Calculated properties

[r2SCAN+rVV10] non-crystalline SiCN hydrogenated to 39 at.% H (cell formula Si₃₆N₂₂C₂₈H₅₄), reaction Si-H + NH3 → Si-NH2 + H2 of one molecule with one Si-H bond, at one 1.49 Å bond picked as typical, with the attacked Si bonded to 2 H and 2 C, and the leaving H to 1 Si, before the molecule comes (remark: the glass is a bond-switching model): QTAIM charge of the attacked Si center = 2.70 e, atoms-in-molecules (AIM) net charge of the leaving hydrogen = -0.67 e